First-principles data

- Cs2AuSbCl6 [Fm-3m, cubic]: HSE06 hybrid DFT calculated minimum direct energy gap 2.28 eV
- SiI2 [P21/m]: r2SCAN+rVV10 calculated minimum direct energy gap 1.27 eV
- NaPt2Se3 [P6_3mc, hexagonal]: HSE06 hybrid DFT calculated minimum direct energy gap 1.75 eV, mass density 7.76 g/cc, energy above the convex hull of competing phases -36 meV per atom
- Mg4ZnTe5 [R3m, rhombohedral]: HSE06 hybrid DFT calculated minimum direct energy gap 2.50 eV
- SbF4 [Cm]: HSE06 hybrid DFT calculated minimum direct energy gap 4.46 eV
- Mg2OsH6 [Fm-3m]: HSE06 hybrid DFT calculated minimum direct energy gap 4.66 eV
- InGaO3 II: HSE06 hybrid DFT calculated minimum direct energy gap 3.54 eV, mass density 6.73 g/cc, energy above the convex hull of competing phases 0 meV per atom; vs experiment: InGaO3 (β-Ga2O3 type, C2/m): band gap = 3.3 eV (approximate)
- gamma-SnF2 [P41212]: HSE06 hybrid DFT calculated minimum direct energy gap 4.90 eV